Calculated properties

formula & space group & case & method & remark & result \\
\hline
CaTiPt2Ga & I-4m2, No. 119 & - & LDA & - & formation enthalpy -0.87 eV/atom \\
HfWN2 & P-6m2, No. 187 & - & r²SCAN+SOC & - & D(E) averaged from about 0.4 eV below to about 0.4 eV above E_F 0.394 states/eV per atom \\
Mg2Cd2Hg2TeS5 & C2 & +3% uniaxial strain along [010] & HISS & without LO-TO splitting & highest Γ-point phonon frequency 349 cm⁻¹ \\
YMn2Si2 & I4/mmm, No. 139 & - & HSE06 & doubtful & volume per atom 17.9 Å³ per atom \\
Co2AlSi & Fm-3m, No. 225 & +1.6% biaxial strain in the (110) plane & vdW-DF2 & - & volume per atom 11.9 Å³ per atom \\
LiYS2 & I41/amd & +1.6% biaxial strain in the (001) plane, other dimensions held & GGA-PBEsol & - & computed VBM–CBM gap 1.83 eV \\
BaYAgTe3 & Cmcm, No. 63 & - & HSE06 & - & computed VBM–CBM gap 1.41 eV \\
NbPd3Zn2 & P4/mmm, No. 123 & - & GGA-PBEsol & - & volume per atom 14.4 Å³ per atom \\